## bare W(110), N atom (bonded to 2 C and Si, and to W of the surface; one of 3 alike) of intact adsorbed SiH(NMe2)3, coverage 0.88 per nm²
PBEsol ΔSCF on r²SCAN+rVV10 geometries results
remark: not checked against measurements; at best metastable, as a reacted form is lower
work-function-corrected N 1s BE shift (adsorbate-free surface Φ added) relative to N coordinated to 2 C and one Si in tris(dimethylamino)silane (TDMAS) vapor: 0.43 eV

## amorphous Si2N2O with one added Y atom, charge state q = +3, lowest-energy site per supercell, averaged over supercells
r2SCAN results
remark: this method missed its lab check; a learned potential made the glass; the guest binds to a flaw of the glass in some cells
separation of the yttrium atom from its closest neighbor: 2.10 Å

## α-cristobalite SiO2(101) with 4.9 single silanols per nm², reaction OH* + EtOH → OEt* + H2O (surface group's replacement), 1.63 nm² cell
HSE06-D3(BJ)//r²SCAN+rVV10 results
remark: not checked against measurements
adsorption energy E_ads of the reactant (negative = exothermic): -0.84 eV
reaction energy from separated reactants to separated products: -0.06 eV
ΔE_rxn (separated reactants → separated products, best site found): -0.16 eV
net energy change for adsorption plus surface reaction, starting from separated reactants and excluding product desorption: -0.81 eV
ΔE_des (gaseous product): 0.75 eV

## monoclinic HfO2, Ta atom occupying a Hf lattice site adjacent to a N atom occupying an O lattice site (TaHf–NO), O site with 4 Hf ligands, mean bond length 2.20 Å, net spin moment 1 μB when the charge is +1 and 0 μB when it is 0, metastable geometry at charge +1
HSE06 results
remark: one charge is never the lowest (negative U); such values missed their lab check
emission linewidth at 0 K for electron capture by the +1 charge state: 0.54 eV

## decomposition of surface-bound RuOF4 to surface-bound RuF4 and O on Ru(0001) with 23.6 coadsorbed B atoms per nm², surface cell area 1.02 nm²
optB88-vdW//rev-vdW-DF2 results
remark: the same calculation in rev-vdW-DF2 missed its lab check on clean surfaces' barriers; the layer has a lower arrangement that the search missed; the surface itself rearranges; the layer rearranges into a higher form than its reference, and a lower one may exist; the search may have missed a lower arrangement of the layer; it binds differently on the clean surface; further bonds break past the saddle
E_TS(covered) − E_TS(clean), both relative to the gas phase: -0.03 eV

## single aluminum adatom at an A-type step, with its square microfacet, on Ir(111)
RPBE results
remark: the same calculation in r2SCAN+rVV10 missed its lab check on barriers
E_d on the upper terrace (hop mechanism): 0.222 eV
barrier to adatom hopping along the ascending step edge, on the lower terrace side: 0.794 eV
step-descent barrier by hopping, from the upper step edge: 0.175 eV
ΔE_ES for the hopping mechanism, E_TS(descent) − E_TS(terrace): -0.015 eV
activation energy for step descent via the exchange mechanism, starting at the upper edge: 0.521 eV
E_ES (exchange), descent saddle relative to terrace saddle: 0.331 eV

## AlN, W atom occupying an Al lattice site (WAl), charge +1, spin 1, about C3v symmetry, nucleus: W with 5 N at 1.97 to 2.72 Å, part of the defect and with the most spin
r²SCAN on HSE06 geometries results
net unpaired spin inside the atomic Voronoi polyhedron: 1.416 electrons

## Si–N scission reaction between F⁻ and a water-solvated silicon nitride cluster (SiF3-N(SiH3)2), 6 added explicit waters, c(etchant) = 1 mol/L, along the associative path
ωB97M-V/C-PCM//B3LYP-D4 results
remark: this method missed its lab check
ΔG_RC relative to isolated reactants (T = 25 °C): 25.6 kJ/mol
Gibbs free energy at 25 °C of adduct intermediate Int1 referenced to the infinitely separated reactants: -33.4 kJ/mol
ΔG_TS2 relative to the free reactants (Si-O bond forming, T = 25 °C): -13.1 kJ/mol
relative free energy at 25 °C of the adduct formed as the second intermediate, with the sum of the isolated reactants set to zero: -27.6 kJ/mol
G(TS3, 2 H transfers) − ΣG(isolated reactants) at 25 °C: 11.1 kJ/mol
ΔG(INT3, adduct) vs. separated reactants at 25 °C: -38.9 kJ/mol

## RhSi (space group Pnma), Co diffusion via vacancies, substitutional on the Rh site, paired with a Rh vacancy, b < a < c setting
r2SCAN results
Bader charge of Co in the lowest-energy configuration: -0.04 e
local magnetic moment on Co in the most stable configuration: 1.25 μB
relaxation volume Ω_rel of the lowest-energy state: -7.6 Å³
shortest Co-Si distance in the lowest-energy state: 2.36 Å
shortest Co-Rh distance in the lowest-energy state: 2.80 Å

## ZnS (space group F-43m), fully relaxed (111)[11-2] shear deformation
RPBE results
Cauchy shear stress τ under 1.4% shear deformation: 0.34 GPa
Cauchy shear stress τ under 3.5% shear deformation: 0.81 GPa
Cauchy shear stress τ under 7% shear deformation: 1.54 GPa
Cauchy shear stress τ under 10.5% shear deformation: 2.18 GPa
Cauchy shear stress τ under 14% shear deformation: 2.73 GPa
Cauchy shear stress τ under 17.5% shear deformation: 3.21 GPa

## AuAl2 (space group Fm-3m), Na atom occupying an Au lattice site (NaAu)
r2SCAN results
Bader charge on Na: 0.65 e
Na site moment, m(Na): 0 μB
Ω_rel: 14.1 Å³
d_min(Na-Al): 2.82 Å

## adsorbate-free Rh (111) facet, O atom (bonded to C; one of 3 alike) of intact adsorbed Co(CO)3(NO), surface coverage 1.01 nm⁻²
r²SCAN ΔSCF on r²SCAN+rVV10 geometries results
remark: not checked against measurements; at best metastable, as a reacted form is lower
ΔBE(O 1s) vs. O bonded to C in Co(CO)3(NO)(g) (adsorbate-free surface work function Φ added): -3.67 eV
O 1s BE shift, initial-state part (adsorbate-free surface WF added, reference: O bonded to C in gas-phase Co(CO)3(NO)): -0.73 eV
O 1s BE shift due to final-state effects, referenced to O bound to C in Co(CO)3(NO) vapor (WF of the adsorbate-free surface added to the BE): -2.94 eV

## amorphous oxide with a metal composition of In:Ga:Zn = 3:2:1, O atom (neighbours Ga at 1.93 Å (which has 4 O), In at 2.17 Å (5 O), In at 2.19 Å (5 O), In at 2.20 Å (5 O); 3.79 Å from the defect) at an O vacancy holding one H (charge +1; as H on metal; the missing O was bonded to 3 In; nearest metals In at 2.0 Å, In at 2.5 Å, In at 3.2 Å, In at 3.3 Å and Ga at 3.5 Å)
LAK on r²SCAN geometries results
remark: such values missed their lab check; a learned potential made the glass
¹⁷O C_Q: -2.37 MHz
quadrupolar asymmetry parameter η_Q: 0.63

## thermal atomic layer deposition of Mo on Mo(321) from Mo(C6H6)2 and H2, with Mo(C6H6)2 dosed first, doses: 10 Pa for 2 s then 100 Pa for 10 s, with 5 s purges
a mean-field microkinetic model on optB88-vdW//rev-vdW-DF2 (worse than guessing on published processes) results
remark: this model missed its lab check; every site acts as a step edge in the model; the precursor already loosens a ligand as it lands; the model has no sink for the precursor's carbon, so any that stays limits growth; saturation is unsure, as dense layers rebuild the surface; no growth of Mo, with solid MoC favoured; that may be false, as this functional puts deposition too far uphill
net Mo loading per cycle at T = 100 °C: 0.00 atoms/nm²

## amorphous In-Ga-Zn oxide (In:Ga:Zn = 1:4:1), O atom (bonded to 1 In, 2 Ga and 1 Zn; 2.94 Å from the defect) at interstitial H (charge +1; as a hydroxyl; nearest metals Ga at 2.4 Å, Ga at 2.4 Å, Zn at 2.4 Å, Ga at 2.8 Å and Zn at 3.1 Å)
r2SCAN results
remark: not checked against measurements; a learned potential made the glass; without the cell's charged background, about 0.2 eV higher per unit of positive charge; with the core hole its sign may differ
initial-state O 1s core-level binding energy shift relative to the O average in the defect-free film: 0.23 eV
defect-induced initial-state shift in the O 1s binding energy of the same atom: 0.27 eV

## wurtzite GaN (space group P63mc), F on N's site next to Fe on Ga's site, charge +2, spin 5/2, about Cs symmetry, nucleus: Fe with 3 N at 1.91 to 1.92 Å and 1 F at 2.10 Å, part of the defect and with the most spin
HSE06 results
remark: transition-metal guests' couplings missed their lab check; the orbital term is left out, and may be large
principal component of the ⁵⁷Fe hyperfine tensor (smallest in absolute value): -7.72 MHz
⁵⁷Fe principal HFCC (middle of the three by magnitude): -7.81 MHz
largest-magnitude principal value of the ⁵⁷Fe hyperfine tensor: -8.33 MHz
core spin-polarisation part of the isotropic HFCC a_iso of ⁵⁷Fe: -27.2 MHz

## rhombohedral BaTiO3, Zn atom occupying a Ba lattice site (ZnBa), dopant-favourable growth limit, (Δμ_Zn, Δμ_Ba) = (-2.18, -5.79) eV with respect to the elements
r²SCAN with HSE06 band edges results
remark: not checked against measurements
E_f(q = +4, E_F = E_VBM): -0.99 eV
E_f(q = +3, E_F = E_VBM): -0.34 eV
E_f(q = +2, E_F = E_VBM): 0.27 eV
E_f(q = 0, E_F = E_VBM): 1.88 eV
energy of defect formation with the Fermi level at the gap centre: 1.88 eV

## Sr-doped tetragonal (P42/nmc) Hf0.5Zr0.5O2 with Sr on 6.25% of cation sites and compensating vacancies on 3.12% of O sites, polar-phase (111) in-plane lattice, ε_∥ = 0%, this phase in its lowest-energy epitaxial orientation, single quasirandom Hf15Zr15Sr2O62 supercell
r²SCAN+rVV10 results
remark: this method missed its lab check; the tetragonal cell is distorted, and is tetragonal only on average
total energy relative to the ferroelectric orthorhombic (Pca2_1) film: -17.1 meV per formula unit

## C-doped AlSb (F-43m, 6.25% of Sb sites substituted, 1.1×10²¹ cm⁻³), without spin-orbit coupling, r2SCAN+rVV10 cell size and shape kept as before doping, periodically spaced neutral dopants
HSE06 on r²SCAN geometries results
remark: this method missed its lab check
optical effective mass of the undoped host at the same hole concentration in the rigid-band approximation: 0.437 m0
bare plasma frequency ω_p of the pristine host under rigid-band p-type doping to the same carrier density: 1.84 eV

## 4H-SiC, Si vacancy adjacent to an As atom occupying a Si lattice site (VSi–AsSi), one Si(h) and one Si(k) site, total magnetic moment 1 μB in charge state -2 and 0 μB in charge state -3, metastable configuration for charge -2
r2SCAN results
remark: such barriers missed their lab check, and real ones can be far lower
classical activation energy for electron capture at charge -2, from the CC diagram: 0.01 eV
activation barrier for capture of an electron at charge -2, Marcus model: 0.01 eV

## vapor-phase abstraction reaction of SiHCl3 with fluorine atoms producing SiCl3 and HF
PW6B95-D3(BJ)//ωB97X-D3(BJ) results
enthalpy of reaction at 298 K: -182.4 kJ/mol

## amorphous oxide with a metal composition of In:Ga:Zn = 5:1:3, O atom (bonded to 3 In and 1 Zn; to 3 In without the defect; 3.63 Å from the defect) at an O vacancy with one H 3.7 Å away (charge +1; as H on metal; the missing O was bonded to 3 In and 1 Zn; the metals nearest to the vacant site are Zn at 1.6 Å, In at 2.1 Å, In at 2.6 Å, Zn at 3.0 Å and In at 3.0 Å)
r2SCAN results
remark: such values missed their lab check; a learned potential made the glass
¹⁷O C_Q: 3.39 MHz
quadrupolar asymmetry parameter η_Q: 0.69

## aqueous-phase conversion of Si(OH)3(OIn(OH)2(H2O)) and H3PO4 into P(O)(OH)2(OIn(OH)2(H2O)) and Si(OH)4, 1 mol dm⁻³ in pure water, undissociated forms, no explicit solvent
ωB97M-V/C-PCM//B3LYP-D4 results
remark: checked against only a few measurements
G(products) − G(reactants) at 25 °C: -19.9 kJ/mol

## the aqueous cleavage of the V-O bond of VO(OH)2-OVO(OH)2 (a cluster model of V2O5) by HF with H3O⁺, 3 further explicit waters, etchant at 1 mol/L, its parts already together, a path on which the metal first binds the new group
ωB97M-V/SMD//B3LYP-D4 results
remark: this method missed its lab check; no saddle was found, so a constrained structure stands in for it; a structure keeps a stray imaginary mode; includes the metal's uptake of water; the metal may hold too few waters; forms with a further bridge, which can be much lower, were left out
ΔG_TS2 relative to the free reactants (V-O breaking, T = 25 °C): 27.1 kJ/mol